Simulation summary

LDA predicts that CaInN (space group P4/nmm, #129) has a density of states within about 0.4 eV of the Fermi level of 0.155 states/eV per atom. HSEsol gives MoAl$_{4}$ (space group Cm, #8) a density of states within about 0.4 eV of the Fermi level of 0.260 states/eV per atom. HSE06 gives a Cd-for-Al substitution in C11b Cr$_{2}$Al (space group I4/mmm, #139) (on 1 of 9 sublattice sites) a density of states within about 0.4 eV of the Fermi level of 0.466 states/eV per atom. TM predicts that LaCuO3 (space group R-3c) has a density of states within about 0.4 eV of the Fermi level of 0.260 states/eV per atom. N12 predicts that neutral antisite Ga on the Al sublattice in Sc$_{2}$Ga$_{5}$Al (space group Pbam, #55) (32-atom simulation cell) has a density of states within about 0.4 eV of the Fermi level of 0.380 states/eV per atom. PBEsol predicts that a Sn-for-Pd substitution in δ-Pd$_{2}$Al$_{3}$ (on 1 of 18 sublattice sites) has a density of states within about 0.4 eV of the Fermi level of 0.219 states/eV per atom. HSE06 predicts that a neutral Nb vacancy in Hf2ZrNbN4 (space group Pmm2) (32-atom cell) has a density of states within about 0.4 eV of the Fermi level of 0.237 states/eV per atom. PBEsol gives PtPdTe$_{4}$ (space group C2/m, #12) a density of states within about 0.4 eV of the Fermi level of 0.436 states/eV per atom, a shear modulus (Hill average) of 34.95 GPa, a Young's modulus (Hill average) of 89.48 GPa, a Poisson's ratio (Hill average) of 0.280, a longitudinal speed of sound in a polycrystal of 3.503 km/s and a transverse speed of sound in a polycrystal of 1.936 km/s.